Crystal	Space group	Case	Functional	Result
ruthenium platinum oxide (RuPtO$_4$)	Cmmm	-	GGA-PBEsol	longest distance from Pt to its first shell of neighbours 2.006 Å
hafnium platinum silicide (HfPtSi$_2$)	Pmn2$_1$	-1.2% biaxial strain parallel to (001)	GGA-PBE	longest distance from Pt to its first shell of neighbours 2.698 Å; strain normal to the (001) plane 1.320 %
Re-Fe-Pt compound Re$_3$Fe$_3$Pt$_2$	Amm2	-3% uniaxial deformation along [001]	GGA-PBEsol	longest distance from Pt to its first shell of neighbours 2.732 Å; mean transverse strain 0.896 %
Mo-Pt compound MoPt$_2$	Immm	-	GGA-PBE	longest distance from Pt to its first shell of neighbours 2.825 Å
PdPt2NiSi4	Pm	at 2 GPa	r²SCAN	longest distance from Pt to its first shell of neighbours 2.910 Å; change in volume -1.077 %
Fe-Pt-Pd-Ni compound FePtPdNi	Pmmm	-2.4% biaxial strain parallel to (010)	GGA-PBE	longest distance from Pt to its first shell of neighbours 2.732 Å; strain normal to the (010) plane 2.688 %
PtNi2	Immm	-	GGA-PBEsol	longest distance from Pt to its first shell of neighbours 2.632 Å
Pt-Cu-Al compound PtCuAl$_2$	P2/m	-3% biaxial strain parallel to (001)	GGA-PBEsol	longest distance from Pt to its first shell of neighbours 2.811 Å; strain normal to the (001) plane 3.068 %
Sn$_2$Pt$_2$S$_7$Se	Cm	+3% uniaxial deformation along [100]	r2SCAN+D3(BJ)	longest distance from Pt to its first shell of neighbours 2.494 Å; mean transverse strain -0.587 %
beta-platinum(IV) oxide	-	+2.4% biaxial strain parallel to (001)	GGA-PBE	longest distance from Pt to its first shell of neighbours 2.063 Å; strain normal to the (001) plane -1.555 %
ordered PtGe$_{0.5}$Si$_{0.5}$	P2$_1$/m	+1% biaxial strain parallel to (010)	GGA-PBE	longest distance from Pt to its first shell of neighbours 3.189 Å; strain normal to the (010) plane -1.114 %